Computed values

* tetragonal titanium niobium nitride TiNbN in #129: r2SCAN+D3(BJ) electronic DOS in a window of about ±0.4 eV centered on the Fermi energy 0.507 states/eV per atom
* cubic Ag3SeO4F in #215: SevenNet-0 (machine-learned potential) c11 54.15 GPa, c12 55.03 GPa, c44 4.84 GPa
* monoclinic mercury molybdenum oxide HgMoO4 in #15: DFT-PBEsol relative permittivity εr (electronic contribution, averaged over directions) 5.491, static refractive index n(0) averaged over directions 2.343
* orthorhombic cesium potassium lithium chloride CsKLi2Cl4 in #65: MACE-MPA-0 (machine-learned potential) V/N 30.3 Å³/atom
* monoclinic lead tin zinc sulfide PbSn2ZnS4 in #8, +3% biaxial strain parallel to (100): DFT-r2SCAN (remark: without LO-TO splitting) maximum zone-center phonon frequency (no LO-TO splitting) 319 cm-1
* orthorhombic CdSrOTe in #36: MACE-MPA-0+D3(BJ) (machine-learned potential) V/N 25.5 Å³/atom
* EuPd2Pt2Ag in Imm2: DFT-PBEsol V/N 17.6 Å³/atom
* trigonal nickel sulfide NiS2 in #164: r2SCAN+D3(BJ) electronic DOS in a window of about ±0.2 eV centered on the Fermi energy 0.394 states/eV per atom, average band velocity magnitude at EF 3.978 10⁵ m/s
* orthorhombic Al4N3P in #25: DFT-HSE06 ΘD (elastic) 802.4 K
* orthorhombic AlGa3P2As2 in #25, P = 1 GPa: DD-r2SCANH calculated energy gap 2.04 eV
* SrCa3Cu2 in P4mm: DFT-HSE06 electronic DOS in a window of about ±0.2 eV centered on the Fermi energy 0.684 states/eV per atom
* rhombohedral In-Ga-Al compound InGa2Al in #166: DFT-PBEsol wavenumber of the lowest-lying optical phonon at the Brillouin zone centre (negative if imaginary) 12.75 cm-1
* tetragonal iridium silicide Ir2Si in #139, constrained to the Pt2Si lattice: HSEsol wavenumber of the lowest-lying optical phonon at the Brillouin zone centre (negative if imaginary) 110.3 cm-1
* orthorhombic cobalt nickel boride CoNiB2 in #38, P = 12 GPa: DFT-HSE06 V/N 7.4 Å³/atom
* tetragonal B3N2P in #119, uniaxial strain ε = -1.6% along [110]: r2SCANh calculated energy gap 1.90 eV
* monoclinic CdK2SiS4 in #5: DFT-PBEsol (remark: doubtful: it relaxed to a cell whose proportions differ from the given one's by over 8%) conduction-band effective mass 0.34 mₑ
* WRh5 in P-62m: DFT (LDA) electronic DOS in a window of about ±0.2 eV centered on the Fermi energy 1.061 states/eV per atom
* trigonal strontium molybdenum fluoride SrMoF6 in #149: DFT-PBEsol (remark: doubtful: two programs disagree under PBEsol) wavenumber of the lowest-lying optical phonon at the Brillouin zone centre (negative if imaginary) -40.79 cm-1
* Mg5S4Te in I-4m2: SevenNet-0 (machine-learned potential) c44 19.60 GPa, Poisson's ratio νH in the Hill approximation 0.339, longitudinal wave speed cL in a polycrystal 5.184 km s⁻¹, isotropic aggregate VS 2.559 km s⁻¹, ΘD (elastic) 292.3 K
* tetragonal hafnium ruthenium vanadium silicide HfRuVSi2 in #119: HISS calculated energy gap 0.00 eV
* rhombohedral magnesium cadmium zinc sulfide Mg2CdZnS4 in #160: MS0 ΔEf -1.16 eV per atom
* TbY2AuZn2 in P-3m1: DFT-PBEsol electronic DOS in a window of about ±0.2 eV centered on the Fermi energy 1.862 states/eV per atom, spin polarisation near the Fermi level -56.53 %, maximum spin magnetic moment on a single atom 5.860 μ_B
* cubic Y-Ni-Zn compound Y2NiZn in #225: PET-OMat-S (machine-learned potential) V/N 20.9 Å³/atom
* tetragonal InBiO2S in #99: DD-RSH-CAM calculated energy gap 3.03 eV